Computed values

## Pt6Ag3AuCu4 in P1
PET-OMAD-S (machine-learned potential) results
bulk modulus: 185 GPa

## Fe5Ge3 in Im-3m, No. 229
MACE-MPA-0 (machine-learned potential) results
bulk modulus: 148 GPa

## MgHgZn2Se3S in Cm, No. 8
DFT (r2SCAN) results
bulk modulus: 58 GPa

## Ca3PBrCl2 in P4/mmm, No. 123
DFT (r2SCAN) results
bulk modulus: 43 GPa

## Cs2InBr3Cl2 in Cm
PET-OMat-S+D3(BJ) (machine-learned potential) results
bulk modulus: 10 GPa

## VPd2Ag in P4/mmm
MACE-MPA-0 (machine-learned potential) results
bulk modulus: 128 GPa

## Ti3In2Se6 in C2/m
MACE-MPA-0 (machine-learned potential) results
bulk modulus: 30 GPa

## VCo8 in I4/mmm, No. 139
DFT (r2SCAN) results
remark: doubtful
bulk modulus: 195 GPa